First-principles data

BiOBr in Pnma, +0.75% biaxial strain parallel to (001) | DFT-PBEsol | computed band gap 2.65 eV [expt.: unstrained BiOBr (P4/nmm): band gap = 2.7 eV]
ZrGeO₄ in P4̄m2 | AM05 | computed band gap 1.23 eV